Simulation summary

1. α-cristobalite SiO2(101) surface with 4.9 single silanol groups per nm², band of the rock of CH3 bonded to C (mixed with the C-C stretch of CH3 bonded to C; 2 modes per cell) at the reacting site after the step O-H* + Ru(EtCp)(dmpd) → O-Ru(EtCp)* + Hdmpd (dmpd = 2,4-dimethylpentadienyl), 1.6 nm² cell: PBEsol (remark: such values missed their lab check in r2SCAN+rVV10; the product may have lower forms) ω_harm (intensity-weighted mean) 1047 1/cm